crystal	space group	case	method	remark	result
isolated He⁰–Rb⁰ atom pair	-	lowest-energy state found, ratio of the interatomic potential to the unscreened nuclear repulsion	scalar-relativistic r2SCAN	not checked against measurements	screening function (1.3 Å apart) 0.0118; screening function (1.4 Å apart) 0.00908; screening function (1.5 Å apart) 0.00692; screening function (1.6 Å apart) 0.00523; screening function (1.8 Å apart) 0.00295; screening function (2 Å apart) 0.00167
α-cristobalite SiO2(101) slab with 4.9 Si-bound CH3 per nm² of surface	-	C atom (in C4F6; bonded to 2 F and C, and to C of the surface) of reacted hexafluorobutadiene (turned into C5H3F6 (with CH3 from the slab, on Si)), adsorbate coverage of 0.61 per nm²	HSE06 ΔSCF on r2SCAN+rVV10 geometries	its lab check passed, but had no case like this; other products may be lower	core-level C 1s binding energy (from the vacuum level of the adsorbate-free surface, calibrated to one measured line) 294.96 eV
elementary step AlH3Cl* → AlH2Cl* + H* at the Al/Sc-terminated (111) surface of Al3Sc	-	-	harmonic transition-state theory on rev-vdW-DF2	this method missed its lab check on barriers; the saddle has no imaginary mode on a rigid slab; the saddle is mainly another motion than the bond's breaking	log10 of the forward rate constant in s⁻¹ (200 °C) 11.6; log10 of the forward rate constant in s⁻¹ (300 °C) 11.6; log10 of the forward rate constant in s⁻¹ (400 °C) 11.6; log10 of the backward rate constant in s⁻¹ (300 °C, per site at unit coverages) 8.1
underdense amorphous InGaZnO4 of density 4.75 g/cm³	-	Zn atom (bonded to 4 O at 1.88 to 2.08 Å), quenched sample no. 7, free of defects	HSE06 on r2SCAN geometries	such values missed their lab check; a learned potential made the glass	quadrupole coupling C_Q of ⁶⁷Zn -26.8 MHz
monoclinic HfO2(-111) hydroxylated to 2.3 OH/nm² at terminal sites and 2.3 OH/nm² at bridging sites	-	reaction HfCl4 → HfCl3* + Cl*, in-plane cell area 1.31 nm², pressure of the gas 10 Pa	transition-state theory on ωB97M-V//r2SCAN+rVV10	r2SCAN+rVV10 missed its lab check on sticking probabilities; a higher saddle may lie on the way; other bonds change too; the product can fall back, so it assumes a further step that takes 1 s	log10 of the net rate per site in s⁻¹, ignoring competing reactions (150 °C) -1.0; log10 of the net rate per site in s⁻¹, ignoring competing reactions (250 °C) -0.9; log10 of the net rate per site in s⁻¹, ignoring competing reactions (350 °C) -0.8; log10 of the net rate per site in s⁻¹, ignoring competing reactions (450 °C) -0.8
S-covered Mo(100) at a coverage of 5.1 S atoms/nm², starting from the clean surface	-	reaction H2S(g) → S(surface) + H2(g), simulation cell with a 0.79 nm² cross-section parallel to the surface	r2SCAN+rVV10	this method missed its lab check; r2SCAN+rVV10's magnetism here may be an artefact	mean reaction energy (from zero up to this coverage) -3.73 eV
zinc oxide (ZnO)	-	Zn vacancy, charge -1, spin 1/2, about Cs symmetry, nucleus: Zn with 4 O at 1.92 to 2.01 Å, 2.01 Å from the atom with the most spin	DD-PBE0 on HSE06 geometries	-	quadrupole coupling eQVzz/h of ⁶⁷Zn 16.5 MHz; net spin on the atom (in its Voronoi cell) 0.009 electrons
Zn-Si co-doped wurtzite AlN with 8.33% Zn and 8.33% Si on the cation sites	-	relaxed lattice parameters and positions (zero stress), one Al40Zn4Si4N48 SQS, no configurational averaging	r2SCAN+rVV10	this method missed its lab check	optical permittivity perpendicular to c 4.33; optical permittivity along c 4.54
a Si dangling bond (backed by three Si) near the interface of Al2O3 on Si(001)	-	0.5 Å into the Si from interface 2, the lower (001) face of Si against Al2O3, total charge 0, reaction: Si• + H2 → Si-H + H	RPBE	one path at one site in one model; the released atom ends up bonded, not free; the same calculation in HSE06 missed its lab check	forward barrier 1.07 eV; reverse barrier 0.93 eV; reaction energy (final less initial state) 0.14 eV
gas-phase reaction Si(CH3)3(OCH3) + cyclo[OSiH2OSiH2OSiH2OSiH2] → Si(CH3)3(OSiH2OSiH2OSiH2OSiH2OCH3)	-	second reactant: a molecular model of a siloxane ring of four Si; surface modeled: silica	ωB97X-D3(BJ)	-	Hirshfeld charge on the less positive Si at the reaction site in the product 0.45 e; Hirshfeld charge on the more positive Si at the reaction site in the product 0.47 e
amorphous Si3N4 with 4.3 NH2 and 4.3 NH per nm²	-	reaction NH2* + benzaldehyde → N=C7H6* + H2O, 1.16 nm² cell	HSE06-D3(BJ)//r2SCAN+rVV10	r2SCAN+rVV10 missed its lab check on barriers; its edge-sharing tetrahedra may be unusually reactive; one patch of a glass that a learned potential made; the saddle may be that of another motion; the slab has a lower form	activation barrier (from the adsorbed state) 1.73 eV; transition-state energy (relative to the separated reactants) 0.84 eV
elementary step CH3C(O)CHC(CH2)O* → CH3CCHC(CH2)O* + O* at the Co/Si-terminated (100) surface of CoSi	-	-	RPBE//rev-vdW-DF2	not checked against measurements	reaction energy (each species adsorbed separately) 0.27 eV
gas-phase reaction Co(acac)(C2H4)2 + H2 → CoH(C2H4)2 + Hacac	-	acac: acetylacetonato	PBE0-D3(BJ)	a ground state's spin is unsure	magnitude of the transition state's imaginary frequency 896 cm-1; H-H distance in the transition state (breaking bond) 1.021 Å; Co-O distance in the transition state (breaking bond) 3.148 Å; O-H distance in the transition state (forming bond) 1.213 Å; Co-H distance in the transition state (forming bond) 1.638 Å
clean tungsten (110) surface	-	(tert-butylimido)tris(dimethylamido)tantalum adsorbed on a full inhibitor layer of butanethiol (bound by BuSH → C4H9* + S* + ½ H2; 2.7 per nm²), less one molecule per cell,, cell footprint 1.48 nm²	r2SCAN+rVV10	the inhibitors move aside, over an unknown barrier	shortest distance from the molecule's Ta to the surface's W 3.28 Å; shortest distance from the molecule's N to the surface's W 2.24 Å; height of the precursor's Ta above the undisturbed layer's top heavy atom -1.6 Å; net Bader charge of the adsorbed molecule -0.25 e
SiBr3I adsorbed on Si-terminated ZrSi2(021) (axes c < a < b)	-	-	optB88-vdW//rev-vdW-DF2	the same calculation in rev-vdW-DF2 missed its lab check	adsorption energy (negative if bound) -0.86 eV; formation energy (against HBr(g), SiH4(g), HI(g) and H2(g)) -3.85 eV
an isolated pair of neutral Xe and Hf atoms	-	lowest electronic state found, positive if the Hf end is positive	scalar-relativistic r2SCAN	-	dipole moment (1.5 Å apart) 0.29 D; dipole moment (1.6 Å apart) 0.05 D; dipole moment (1.8 Å apart) -0.98 D; dipole moment (2 Å apart) -1.69 D; dipole moment (2.2 Å apart) -2.44 D; dipole moment (2.4 Å apart) -3.00 D
gas-phase ion-pair formation e⁻ + AlMe2(NEtMe) → AlMe(NEtMe)⁺ + CH3⁻ + e⁻	-	-	PBE0-D3(BJ)//ωB97X-D3(BJ)	not checked against measurements	thermochemical threshold energy at 0 K 9.40 eV
gaseous VI2	-	name: vanadium diiodide	ωB97M-V//ωB97X-D3(BJ)	-	ground-state spin multiplicity 4
amorphous 2:1:3 indium-gallium-zinc oxide	-	In atom (bonded to 5 O; to 6 O without the defect; 2.48 Å from the defect) at an O vacancy (charge +2; the missing O was bonded to 2 In, 1 Ga and 1 Zn; nearest metals In at 2.4 Å, In at 2.5 Å, Zn at 2.6 Å, Ga at 2.8 Å and Zn at 2.9 Å)	DFT-r2SCAN	such values missed their lab check, which had only other elements; a learned potential made the glass	quadrupole coupling C_Q of ¹¹⁵In -226 MHz; field-gradient asymmetry η 0.66
abstraction reaction NiCl2 + SiH3 → NiCl + SiH3Cl in the gas phase	-	-	ωB97M-V//ωB97X-D3(BJ)	this method missed its lab check on transition metals' reaction enthalpies	reaction enthalpy at 298 K -114.7 kJ/mol; Gibbs energy of reaction at 100 °C and 1 bar -112.1 kJ/mol; Gibbs energy of reaction at 200 °C and 1 bar -111.7 kJ/mol; Gibbs energy of reaction at 300 °C and 1 bar -111.4 kJ/mol; Gibbs energy of reaction at 400 °C and 1 bar -111.1 kJ/mol
iron (Fe)	Im-3m, cubic	H interstitial defect, FM, lowest-energy site, H coordinated by 4 Fe	RPBE	-	vibrational energy ħω of H in the fixed host (lowest of three modes) 115 meV; vibrational energy ħω of H in the fixed host (middle of three modes) 172 meV; vibrational energy ħω of H in the fixed host (highest of three modes) 172 meV
one Nb atom on suspended single-layer 1H-TaS2 with two vertically aligned S vacancies, one per face	-	-	RPBE on rev-vdW-DF2 geometries	the same calculation in r2SCAN+rVV10 missed its lab check	energy relative to the free atom (at the transition state for passing through) -2.99 eV; energy relative to an adatom on the pristine sheet (at the transition state for passing through) 2.82 eV
substrate-free Hf0.5Zr0.5O2 film with a thickness of 6 cation layers, cut parallel to the (011) plane of the polar Pca21 crystal	-	polar axis: c, ordering: alternate Hf and Zr planes, adsorbates: none	r2SCAN+rVV10	not checked against measurements; it may have no barrier to the lower form; only metastable	mean bond length of O bound to 2 cations (at the polarization's positive face) 2.01 Å; mean Bader charge of O bound to 2 cations (at the polarization's positive face) -1.25 e; mean bond length of O bound to 3 cations (at the polarization's positive face) 2.16 Å; mean Bader charge of O bound to 3 cations (at the polarization's positive face) -1.33 e
Si–N bond cleavage in the silicon nitride cluster model SiF3-NHSiH3 by two HF molecules in aqueous solution	-	1 M pre-complexed etchant, +3 explicit H2O, associative route	B3LYP-D4/C-PCM	this method missed its lab check; rough, as its top isn't a saddle; ωB97M-V's Si-N barriers are far below those from measured etch rates	Gibbs energy rise at 25 °C (between the two points that set ωB97M-V's barrier) 47.2 kJ/mol
Cd substitutional at the Sn site of freestanding single-layer 1T-SnSe2	-	-	DFT-HSE06	a charge is only barely stable; such values missed their lab check	transition level above valence band (0/-1) 1.34 eV; transition level below conduction band (0/-1) 0.18 eV; transition level relative to the vacuum level (0/-1) -5.24 eV; transition level above valence band (-1/-2) 1.39 eV; transition level below conduction band (-1/-2) 0.13 eV; transition level relative to the vacuum level (-1/-2) -5.18 eV
amorphous In-Zn-O with In:Zn = 1:3	-	O atom (bonded to 3 In and 1 Zn; 3.41 Å from the defect) at an O vacancy holding one H (charge -1; as H on metal; the missing O was bonded to 2 In and 2 Zn; nearest metals Zn at 1.8 Å, In at 2.0 Å, In at 2.3 Å, Zn at 2.4 Å and Zn at 3.3 Å)	LAK on r2SCAN geometries	such values missed their lab check; a learned potential made the glass; it may ionize in a larger cell; metals trap two of the electrons, and in HSE06 such forms are almost never as stable as charge +1; the sign means little, as η is near 1	quadrupole coupling C_Q of ¹⁷O 1.31 MHz
SiC	P63mc	N on C's site at the C core of the basal 90° Shockley partial, 4H polytype, Burgers vector 1/3⟨1-100⟩, line along ⟨11-20⟩, glide plane (0001), core structure: glide set, with the double-period reconstruction, one defect per 12.3 Å of line	DFT-r2SCAN	-	distance from N to its nearest atom (at the core, charge +1) 1.82 Å; Löwdin charge of N (at the core, charge +1) -0.89 e; distance of its best site from the core's centre (charge +1) 3.2 Å; excess Voronoi volume of its best site in the clean core (charge +1) -7.0 %
amorphous In-Zn-O with In:Zn = 1:1	-	O atom (bonded to 2 In and 1 Zn; 2.86 Å from the defect) at an O vacancy (charge 0; the missing O was bonded to 2 In and 1 Zn; nearest metals In at 1.7 Å, Zn at 2.0 Å, In at 2.2 Å, In at 3.1 Å and Zn at 3.8 Å)	LAK on r2SCAN geometries	such values missed their lab check; a learned potential made the glass	quadrupole coupling C_Q of ¹⁷O 5.35 MHz
single adatom of Ru on Co(0001) with one quarter of its top-layer sites taken by Ti	-	-	RPBE	the same calculation in r2SCAN+rVV10 missed its lab check on metal adatoms; the added element's arrangement is assumed	adsorption energy from the free atom (negative if bound) -4.933 eV
zinc-blende SiGe	F-43m	interstitial B, an ordered alloy, net spin 0 μB at charge +1 and 1 μB at charge 0, in a metastable form at charge +1	DFT-HSE06	one charge is never the lowest (negative U)	transition level above valence band (+1/0) 0.61 eV; transition level below conduction band (+1/0) 0.48 eV
intermetallic Mg3Au	P6_3cm, hexagonal	r²SCAN geometry	LAK	-	ballistic conductance per area (across the (0001) plane) 0.409 ×10¹⁵ S/m²; ballistic conductance per area (across the (10-10) plane) 0.467 ×10¹⁵ S/m²; ballistic conductance per area (across the (11-20) plane) 0.479 ×10¹⁵ S/m²; ballistic conductance per area (across the (10-11) plane) 0.460 ×10¹⁵ S/m²
O2 adsorbed on NH2/NH3-terminated GaN(0001), 3 NH2 and 1 NH3 per 4 top Ga atoms	-	molecularly adsorbed at 0.95 per nm²	RPBE-D3//r2SCAN+rVV10	not checked against measurements; the slab has an unscreened polarization field	adsorption energy (negative if bound) -0.09 eV